Computed values

Q: What does transition-state theory on r²SCAN+rVV10 give for the reaction O-H* + BuCN → O-(BuCN·H)* (BuCN = pentanenitrile) on SiOCH model surface of methylated a-SiO2 (2.8 Si-CH3/nm², 1.4 OH/nm²) (supercell area 1.45 nm², p_gas = 10 Pa) (remark: this method missed its lab check on sticking probabilities; one patch of a glass that a learned potential made; the product can fall back, so it assumes a further step that takes 1 s; the slab may have a lower form)?
A: The log10(r_net / s⁻¹) per site at 150 °C, competing reactions neglected is -15.7, the log10(r_net / s⁻¹) per site at 250 °C, competing reactions neglected is -12.9, the log10(r_net / s⁻¹) per site at 350 °C, competing reactions neglected is -11.0 and the log10(r_net / s⁻¹) per site at 450 °C, competing reactions neglected is -10.6.

Q: What does transition-state theory on r²SCAN+rVV10 give for the reaction [CHO2]* + Ru(tmm)(CO)3 → [CHO2]Ru(tmm)(CO)2* + CO (Ru(tmm)(CO)3 = tricarbonyl(trimethylenemethane)ruthenium) at a full inhibitor layer of HCOOH (bound by HCOOH → CHO2* + ½ H2; 7.6 per nm²) on pristine Ru(0001) (supercell area 1.57 nm², p_gas = 10 Pa) (remark: not checked against measurements; an unconfirmed saddle; with estimated vibrations)?
A: The log10(r_net / s⁻¹) per site at 150 °C, competing reactions neglected is -23.8, the log10(r_net / s⁻¹) per site at 250 °C, competing reactions neglected is -19.5 and the log10(r_net / s⁻¹) per site at 350 °C, competing reactions neglected is -16.5.